{"formula": "Na₂TaNbO₆", "sg": "P4/m, tetragonal", "xc": "DFT (PBE)", "remark": "doubtful", "mh* (harmonic average over directions) [m0]": 1.651}